Calculated properties

crystal  case  method  remark  result
reactant complex of the gas-phase protolysis Ir(C2H4)2Cp + HCOOH → Ir(C2H4)2(HCOO) + CpH  singlet  PW6B95-D3(BJ)//ωB97X-D3(BJ)  not checked against measurements  H(298 K) − ΣH(free reactants, 298 K) -37.5 kJ/mol
the reaction TaCl2* + H* → TaCl* + HCl* on Al-terminated Al3Ta(110)  -  r²SCAN+rVV10//rev-vdW-DF2  this method puts whole depositions too far uphill  surface reaction energy ΔE, each adsorbate in its own cell 1.69 eV
gaseous RuO2Br  name: bromodioxoruthenium  ωB97X-D3(BJ)  -  distance from central Ru to ligand O 1.641 angstrom; d(Ru–Br) 2.325 angstrom; angle subtended at Ru by Br and O 115 deg; θ(O–Ru–O) 129 deg
SiMe3Cl adsorbed on bare monoclinic HfO2(001)  coverage 0.95 per nm², reacted: split into SiC3H9 (on O) and Cl (on Hf), 1 Si-Cl bond opened  r²SCAN+rVV10  not checked against measurements; the surface is metastable, as it has a lower form; other products may be lower  reactive adsorption energy from the gas (negative if exothermic) -3.11 eV